First-principles data

Q: What does HSE06+SOC give for the Ga0.375Al0.625As/In0.3125Al0.5Ga0.1875P interface (substrate: GaAs(001))?
A: The electron barrier from the first layer into the second layer is -0.258 eV, the hole barrier from the first layer into the second layer is 0.372 eV, the computed E_g(first layer) is 1.95 eV and the computed E_g(second layer) is 2.07 eV.

Task: estimate the r²SCAN+rVV10 with HSE06 band edges result for cubic YNiBi(110) grown on cubic cadmium telluride (110).
Answer: hole barrier from the film into the substrate 1.41 eV and electron barrier from the substrate into the film 0.342 eV